Task: estimate the LAK on r2SCAN geometries result for a Ga atom (bonded to 4 O; 3.64 Å from the defect) at interstitial H (charge -1; as H on metal; nearest metals Zn at 1.6 Å, Zn at 1.7 Å, In at 2.3 Å, Ga at 3.3 Å and Zn at 3.5 Å) in low-density a-InGaZnO4 model with ρ = 5.53 g·cm⁻³ (remark: such values missed their lab check; a learned potential made the glass; usually not the lowest form at this charge).
Answer: ⁷¹Ga quadrupole coupling C_Q (eQV_zz/h) 14.5 MHz